DFT results

* Pb4CdS5 [Immm], (100) surface, 8.2 Å film: rev-vdW-DF2 (remark: doubtful: the cells may differ in a second way, such as a distortion that only some of them made, so their differences needn't come from the stated change) CBM depth below vacuum 3.51 eV
* Al2CO [I-42d], neutral H interstitial, 32-atom cell, from the pure elements: SevenNet-0 (machine-learned potential) E_f 0.67 eV